DFT results

Formula, Theory, Remark, Relative energy of the lower-edge step site (terrace = 0) [eV]
single Fe adatom at an A step (with a square microfacet) of Rh(111), PBEsol, -, -1.020
isolated Ni adatom at the B-type step (triangular microfacet) on Ru(0001), PBEsol, -, -0.610
a single Al adatom at a close-packed step of Au(100), r²SCAN+rVV10, -, -0.079
Ru adatom at a close-packed Ag(100) step, r²SCAN+rVV10, "the adatom is metastable, as it's lower once it enters or rearranges the surface", -0.487
Zr adatom at a close-packed Cu(100) step, r²SCAN+rVV10, "the adatom is metastable, as it's lower once it enters or rearranges the surface", -0.883
a single Ni adatom at a B step (with a triangular microfacet) of Mg(0001), RPBE, "the adatom is metastable, as it's lower once it enters or rearranges the surface", -0.797